DFT results

| Formula | Space group | Functional | Theoretical absorption onset energy minus bandgap [eV] | Direct absorption onset at α = 10 μm⁻¹ [eV] | 589 nm absorption coefficient due to k-conserving transitions [per μm] | Ideal solar cell efficiency for a 0.5 μm thick absorber with direct absorption only [%] |
|---|---|---|---|---|---|---|
| RbAuGa2Br8 | P-3 | r²SCAN+rVV10 shifted to the HSE06 gap | 0.72 | 4.12 | 0.00 | 2.5 |
| triclinic Mg(VO)<sub>4</sub>(PO<sub>4</sub>)<sub>4</sub> | #1 | r²SCAN+U shifted to the HSE06 gap | 0.43 | 3.92 | 0.38 | 9.2 |
| monoclinic Tl<sub>5</sub>BiSe<sub>4</sub> | #12 | r²SCAN shifted to the HSE06 gap + spin-orbit coupling | 0.39 | 1.40 | 42 | 9.5 |
| Tl4USe5 | I4/m | r²SCAN+rVV10 shifted to the HSE06 gap | 0.08 | 1.65 | 19 | 29.2 |